Computed values

1. Cu₂Au₃In (Cmmm, no. 65): r2SCAN meta-GGA Bader volume averaged over Cu sites 11.4 Å^3, Bader volume averaged over Au sites 19.5 Å^3, Bader volume averaged over In sites 15.8 Å^3
2. Fr₂NaAlSb₂ (Ibam, no. 72): r2SCAN+rVV10 Bader volume averaged over Fr sites 46.6 Å^3, Bader volume averaged over Na sites 10.6 Å^3, Bader volume averaged over Al sites 11.6 Å^3, Bader volume averaged over Sb sites 54.7 Å^3
3. La₅Sn₃S (P6₃/mcm, no. 193): r2SCAN meta-GGA Bader volume averaged over La sites 25.5 Å^3, Bader volume averaged over Sn sites 43.6 Å^3, Bader volume averaged over S sites 25.7 Å^3
4. C₉H₆F₃NOS (P2₁, no. 4): r2SCAN+rVV10 Bader volume averaged over C sites 9.0 Å^3, Bader volume averaged over H sites 5.7 Å^3, Bader volume averaged over O sites 16.1 Å^3, Bader volume averaged over N sites 14.8 Å^3, Bader volume averaged over S sites 24.0 Å^3, Bader volume averaged over F sites 15.5 Å^3
5. CaNiSi (C2/m): r2SCAN meta-GGA Bader volume averaged over Ca sites 14.4 Å^3, Bader volume averaged over Ni sites 20.2 Å^3, Bader volume averaged over Si sites 21.8 Å^3
6. EuThGe₂O₇ (C2, no. 5): r2SCAN meta-GGA Bader volume averaged over Eu sites 19.5 Å^3, Bader volume averaged over Th sites 19.1 Å^3, Bader volume averaged over Ge sites 8.1 Å^3, Bader volume averaged over O sites 16.7 Å^3
7. RaHf(BO₃)₂ (R3̄c, no. 167): r2SCAN meta-GGA Bader volume averaged over Ra sites 27.8 Å^3, Bader volume averaged over Hf sites 9.8 Å^3, Bader volume averaged over B sites 1.6 Å^3, Bader volume averaged over O sites 15.5 Å^3
8. Ca₂ScZrSb₄ (P2/m, no. 10): r2SCAN+rVV10 Bader volume averaged over Ca sites 14.7 Å^3, Bader volume averaged over Sc sites 12.3 Å^3, Bader volume averaged over Zr sites 16.3 Å^3, Bader volume averaged over Sb sites 41.8 Å^3
9. SmMn₂O₅ (Pbam, no. 55): r2SCAN+U Bader volume averaged over Sm sites 14.6 Å^3, Bader volume averaged over Mn sites 7.8 Å^3, Bader volume averaged over O sites 12.1 Å^3
10. Sr₃PtIn₃Ge₂ (P6̄2m, no. 189): r2SCAN meta-GGA Bader volume averaged over Sr sites 19.2 Å^3, Bader volume averaged over Pt sites 29.7 Å^3, Bader volume averaged over In sites 25.2 Å^3, Bader volume averaged over Ge sites 32.4 Å^3
11. Ba₃Pb(SO₄)₄ (Pm, no. 6): r2SCAN meta-GGA Bader volume averaged over Ba sites 23.2 Å^3, Bader volume averaged over Pb sites 21.1 Å^3, Bader volume averaged over S sites 3.4 Å^3, Bader volume averaged over O sites 14.8 Å^3
12. LuAlSi (Cmcm, no. 63): r2SCAN meta-GGA Bader volume averaged over Lu sites 15.2 Å^3, Bader volume averaged over Al sites 12.5 Å^3, Bader volume averaged over Si sites 27.4 Å^3
13. CaY₂Mg₂ (Cmcm, no. 63): r2SCAN meta-GGA Bader volume averaged over Ca sites 17.7 Å^3, Bader volume averaged over Y sites 30.8 Å^3, Bader volume averaged over Mg sites 35.8 Å^3
14. cesium hexachloroprotactinate(IV) (P3̄m1, no. 164): r2SCAN+rVV10 Bader volume averaged over Cs sites 37.2 Å^3, Bader volume averaged over Pa sites 19.4 Å^3, Bader volume averaged over Cl sites 32.5 Å^3
15. LiBaScSe₃ (Cmcm, no. 63): r2SCAN meta-GGA Bader volume averaged over Li sites 3.3 Å^3, Bader volume averaged over Ba sites 26.9 Å^3, Bader volume averaged over Sc sites 11.1 Å^3, Bader volume averaged over Se sites 35.5 Å^3
16. KTeI3 (P1): r2SCAN+rVV10 Bader volume averaged over K sites 23.9 Å^3, Bader volume averaged over Te sites 33.1 Å^3, Bader volume averaged over I sites 52.0 Å^3
17. VCrFeGe (F-43m): r2SCAN meta-GGA Bader volume averaged over V sites 9.9 Å^3, Bader volume averaged over Cr sites 11.0 Å^3, Bader volume averaged over Fe sites 12.3 Å^3, Bader volume averaged over Ge sites 14.7 Å^3
18. Na₂CaPbCl₆ (R3, no. 146): r2SCAN+rVV10 Bader volume averaged over Na sites 9.1 Å^3, Bader volume averaged over Ca sites 13.4 Å^3, Bader volume averaged over Pb sites 24.6 Å^3, Bader volume averaged over Cl sites 34.7 Å^3
19. PbSn₃Te₄ (Pm3̄m, no. 221): r2SCAN+rVV10 Bader volume averaged over Pb sites 26.6 Å^3, Bader volume averaged over Sn sites 26.3 Å^3, Bader volume averaged over Te sites 38.4 Å^3
20. Ba₂BiRuO₆ (Fm3̄m, no. 225): r2SCAN meta-GGA Bader volume averaged over Ba sites 23.3 Å^3, Bader volume averaged over Bi sites 15.6 Å^3, Bader volume averaged over Ru sites 9.7 Å^3, Bader volume averaged over O sites 13.5 Å^3
21. Cu₃Au₃Zn₈ (P1̄, no. 2): r2SCAN meta-GGA Bader volume averaged over Cu sites 12.9 Å^3, Bader volume averaged over Au sites 21.1 Å^3, Bader volume averaged over Zn sites 13.4 Å^3
22. Bi₂Sn₂Se₅ (P3̄m1, no. 164): r2SCAN+rVV10 Bader volume averaged over Bi sites 24.7 Å^3, Bader volume averaged over Sn sites 23.2 Å^3, Bader volume averaged over Se sites 31.4 Å^3
23. AcRhTeO₆ (P312, no. 149): r2SCAN meta-GGA Bader volume averaged over Rh sites 12.2 Å^3, Bader volume averaged over Ac sites 22.7 Å^3, Bader volume averaged over Te sites 8.8 Å^3, Bader volume averaged over O sites 14.3 Å^3
24. VMoB (Pnma): r2SCAN meta-GGA Bader volume averaged over V sites 9.2 Å^3, Bader volume averaged over Mo sites 14.1 Å^3, Bader volume averaged over B sites 10.4 Å^3
25. RbAlBr6 (P1): r2SCAN+rVV10 Bader volume averaged over Rb sites 29.4 Å^3, Bader volume averaged over Al sites 5.3 Å^3, Bader volume averaged over Br sites 39.0 Å^3
26. KTlNiF6 (P-31c): r2SCAN+U Bader volume averaged over K sites 20.8 Å^3, Bader volume averaged over Tl sites 15.7 Å^3, Bader volume averaged over Ni sites 8.8 Å^3, Bader volume averaged over F sites 16.6 Å^3
27. CrNiRu (P21/m): r2SCAN meta-GGA Bader volume averaged over Cr sites 10.0 Å^3, Bader volume averaged over Ni sites 11.3 Å^3, Bader volume averaged over Ru sites 15.3 Å^3
28. NdRh₃B₂ (P6/mmm, no. 191): r2SCAN meta-GGA Bader volume averaged over Nd sites 17.1 Å^3, Bader volume averaged over Rh sites 15.8 Å^3, Bader volume averaged over B sites 8.1 Å^3
29. ZrTi₂Ni₂ (P4/mbm, no. 127): r2SCAN meta-GGA Bader volume averaged over Zr sites 17.7 Å^3, Bader volume averaged over Ti sites 11.2 Å^3, Bader volume averaged over Ni sites 18.3 Å^3
30. Fe3Co5 (P4/mmm): r2SCAN meta-GGA Bader volume averaged over Fe sites 10.8 Å^3, Bader volume averaged over Co sites 11.6 Å^3
31. BaSn₃S₄ (Cmcm, no. 63): r2SCAN+rVV10 Bader volume averaged over Ba sites 27.1 Å^3, Bader volume averaged over Sn sites 26.0 Å^3, Bader volume averaged over S sites 29.8 Å^3
32. TiPd₂Zn (I4/mmm, no. 139): r2SCAN meta-GGA Bader volume averaged over Ti sites 9.8 Å^3, Bader volume averaged over Pd sites 17.9 Å^3, Bader volume averaged over Zn sites 12.6 Å^3